crystal & symmetry & system & method & mean distance to the nearest neighbour [Å] & distance between the film's outermost nuclei [Å] & shortest distance between two atoms [Å] \\
\hline
ordered Cd$_{0.2}$Zn$_{0.8}$S & R3m, No. 160 & (11$\bar{2}$0) slab, 3.8-Å-thick slab & DFT (PBEsol) & 2.260 & 2.633 & 2.235 \\
NbIrSi & Pnma, No. 62 & (001) slab, 10.9-Å-thick slab & DFT (PBEsol) & 2.468 & 9.357 & 2.354 \\
molybdomenite (PbSeO$_3$) & - & (001) slab, 6.4-Å-thick slab & DFT (PBE) & 1.877 & 4.654 & 1.676 \\
Hf$_3$As$_2$S$_3$ & P$\bar{6}$2m, No. 189 & (10$\bar{1}$0) slab, 12.4-Å-thick slab & DFT (PBE) & 2.493 & 10.67 & 2.300 \\